compound & symmetry & functional & result \\
\hline
FeSr3NaO6 & #167 & r2SCAN+U & magnitude of CQ(O) 6.83 MHz; O NQR frequency ν_NQR (highest line) 2.05 MHz \\
Nb4Mn3Ru & Pmmm & DFT-r2SCAN & modulus of rigidity 103 GPa; Young's modulus of elasticity 270 GPa; transverse contraction ratio 0.31; mass per unit volume 9.05 g/cm3; inverse volume compressibility 237 GPa; AU 0.43 \\
potassium bromate (KBrO3) & #160 & DFT-r2SCAN & stiffness coefficient c11 49.4 GPa; stiffness coefficient c12 14.7 GPa; stiffness coefficient c13 15.6 GPa; stiffness coefficient c33 23.8 GPa; stiffness coefficient c44 17.9 GPa; stiffness coefficient c14 0.2 GPa \\
GaMnTlSe3 & #11 & r2SCAN+rVV10 & Mn-projected spin moment magnitude from a calculation with spin-orbit coupling 4.22 μ_B \\
In3Pd12Mg & #123 & DFT-r2SCAN & imaginary part of the interband dielectric function at 3 eV 9.5; imaginary part of the interband dielectric function at 5 eV 5.0 \\
TaHf2Te6 & #12 & r2SCAN+rVV10 & heat of formation -0.75 eV per atom \\
AlPt3Sr2Ge4 & #115 & DFT-r2SCAN & electric field gradient Vzz at Sr 2.60 ×10²¹ V/m²; η of the EFG at Sr 0.49; magnitude of CQ(Sr) 19.2 MHz; Sr NQR frequency ν_NQR (highest line) 3.13 MHz; electric field gradient Vzz at Al -1.64 ×10²¹ V/m²; η of the EFG at Al 0.00 \\
Re2Sr2BaO9 & #166 & DFT-r2SCAN & ρ × λ (worst axis) 80.8 ×10⁻¹⁶ Ω m² \\